rutile SnO2 in #136, B at the Sn position, q = -1, B displaced from the lattice site on relaxation, similar to a vacancy–interstitial complex by r2SCAN -> B off-site displacement Δr 1.15 Å
MgO, B at the O position, q = +3, B displaced from the lattice site on relaxation, similar to a vacancy–interstitial complex by r2SCAN -> B off-site displacement Δr 1.81 Å